Calculated properties

V2CGe (R-3m); r2SCAN+SOC; heat of formation: -0.47 eV atom⁻¹
Ti2SSe2Te (P3m1); LDA (remark: doubtful: it includes the strain energy of another functional's geometry); heat of formation: -1.11 eV atom⁻¹
Sc2Si3 (Imm2); r2SCAN-L; heat of formation: -0.49 eV atom⁻¹
TiMo2Sn (Ama2); SevenNet-0 (machine-learned potential); heat of formation: -0.30 eV atom⁻¹
Na4BaSb2 (R-3m); r2SCAN; heat of formation: -0.77 eV atom⁻¹
Zn8S6TeSe (Pm); r2SCAN+D3(BJ)-ATM; heat of formation: -0.92 eV atom⁻¹
Pt3In (Cmmm); BEEF-vdW; heat of formation: -0.28 eV atom⁻¹
MoW3O6 (R3); r2SCAN; heat of formation: -1.73 eV atom⁻¹
Hf2Zr4B3C (C2); WC; heat of formation: -0.52 eV atom⁻¹
HfZrZn2Cu2Al2 (P-4m2); WC; heat of formation: -0.28 eV atom⁻¹
Zr8CuRuRh2 (I4/mmm); HSE06; heat of formation: -0.50 eV atom⁻¹
Ba4AsSe2F (P2/m); PET-MAD-S 1.6+D3(BJ) (machine-learned potential); heat of formation: -2.33 eV atom⁻¹
Sc2ZrIn (P4/mmm); r2SCAN+D3(BJ)-ATM; heat of formation: -0.32 eV atom⁻¹
LiAgS (F-43m); r2SCAN; heat of formation: -0.60 eV atom⁻¹
YZn3Co2 (Cmmm); PBEsol; heat of formation: -0.21 eV atom⁻¹
SrLaAsS (R3m); r2SCAN; heat of formation: -2.10 eV atom⁻¹
ZrCoGe2 (P4/nmm); HSE06; heat of formation: -0.46 eV atom⁻¹
Ru3As2P10 (P1); r2SCAN; heat of formation: -0.47 eV atom⁻¹
FeMn2Pt (P4/mmm); PBEsol (remark: doubtful); heat of formation: -0.10 eV atom⁻¹
Pb2CaBiBr2Cl (P4/mmm); LDA; heat of formation: -1.03 eV atom⁻¹
Sc3Au2Zn (P4/mmm); LDA; heat of formation: -0.70 eV atom⁻¹
MgZn5Se6 (P3m1); MACE-MPA-0+D3(BJ) (machine-learned potential); heat of formation: -0.77 eV atom⁻¹
AgCu2VSe4 (P-42m); r2SCAN; heat of formation: -0.52 eV atom⁻¹
RbKPtH2 (R3m); LDA; heat of formation: -0.33 eV atom⁻¹
Al2Se2S (Cm); r2SCAN+rVV10; heat of formation: -1.08 eV atom⁻¹
Ba2Co3IrAs4 (C222); PET-OMat-S (machine-learned potential); heat of formation: -0.61 eV atom⁻¹
SrCu (R-3m); r2SCAN; heat of formation: -0.08 eV atom⁻¹
CaAl3Au4 (P4/mmm); r2SCAN; heat of formation: -0.41 eV atom⁻¹
SnBiF5 (C2/c); r2SCAN; heat of formation: -2.43 eV atom⁻¹
PdAuIn2 (P4/mmm); r2SCAN; heat of formation: -0.33 eV atom⁻¹
CaWF6 (Fm-3m); MS-PBEl; heat of formation: -2.69 eV atom⁻¹
Ba2GaO3Br (P4/nmm); PBEsol; heat of formation: -2.42 eV atom⁻¹